Simulation summary

Zr4AgGa in No. 97 by r²SCAN+SOC => atomic volume 20.8 Å3/atom
ordered Cd0.25Hg0.75Te in No. 121, [001], [110] shear strain component = +6.75% by HSE06 => calculated bandgap 0.21 eV
anatase HfO2 in No. 141, under uniaxial strain of +2% in the [001] direction, other dimensions fixed by PBE0 => calculated E_g (direct) 7.140 eV [experiment: unstrained HfO2 (phase not stated): smallest direct gap 5.9 eV]
Hf4LiCu in No. 65 by HSE06 => atomic volume 19.5 Å3/atom
AcInSe2 in No. 11 by r²SCANh => calculated bandgap 2.16 eV
CaRuO4 in No. 88 by GGA-PBEsol (remark: doubtful: the gap is so narrow that the bands may be crossed or inverted) => calculated E_g (direct) 0.252 eV
LiScRhAs in No. 216 by HSE06 => calculated bandgap 0.99 eV
GaAl3P2As2 in Amm2, at 4 GPa by GGA-PBEsol (remark: without LO-TO splitting) => top zone-centre optical mode 446 cm^-1
thortveitite-type Sc2Ge2O7 in No. 12, (100) biaxial strain, ε_∥ = +1.5%, ε_⊥ = 0 by MACE-MPA-0+D3(BJ) (machine-learned potential) (remark: without LO-TO splitting) => top zone-centre optical mode 919 cm^-1
ordered Mg0.5Zn0.5S0.25Te0.5Se0.25 in No. 6 by TASK => CBM effective mass 0.24 mₑ
AgMnCdAlO4 in I-4 by PBEsol+U => density of states within about 0.4 eV of the Fermi energy 0.170 states/eV per atom, degree of spin polarisation around E_F 62.53 %, maximum atom-resolved spin moment 4.576 μB
K3TaSeTe3 in No. 160, uniaxially strained by +0.8% along [1-100] by r²SCAN => lowest optical phonon frequency at Γ (imaginary shown as negative) 46.04 cm^-1
In2NP in No. 156, (0001) biaxial strain, ε = +1.5% by vdW-DF3-opt2 => lowest optical phonon frequency at Γ (imaginary shown as negative) 39.39 cm^-1
Ba6Se3Te2S in No. 12 by revPBE0 => polycrystalline shear modulus in the Voigt-Reuss-Hill approximation 20.25 GPa, polycrystalline Young's modulus (Hill) 50.53 GPa, frequency of the highest optical mode at Γ in the computed cell 174.2 cm^-1, energy relative to the composition-weighted average of Ba2SeTe and Ba2SeS in their P4/mmm forms 1.663 meV atom⁻¹, Hill-averaged Poisson ratio 0.248, polycrystalline P-wave velocity 3.559 km s⁻¹
ordered Rb0.5Cs2.5P in No. 156 by PET-OMat-S (machine-learned potential) => lowest optical phonon frequency at Γ (imaginary shown as negative) 32.83 cm^-1
Sc3CuO6 in No. 2 by GGA-PBEsol => lowest optical phonon frequency at Γ (imaginary shown as negative) 146.8 cm^-1